First-principles data

Calculations on Chevrel-phase Mo<sub>3</sub>Se<sub>4</sub> with r²SCAN, for the best-conducting or the mean polarisation (remark: above a zero of ε1 at 0.82 eV that is too damped to count) yield an energy of the lowest plasmon for the best-conducting or the mean polarisation of 22.34 eV.
With r²SCAN, for the best-conducting or the mean polarisation, we obtain for Cu3Cr4Te8 (Imm2) (remark: above a zero of ε1 at 0.45 eV that is too damped to count) an energy of the lowest plasmon for the best-conducting or the mean polarisation of 16.74 eV.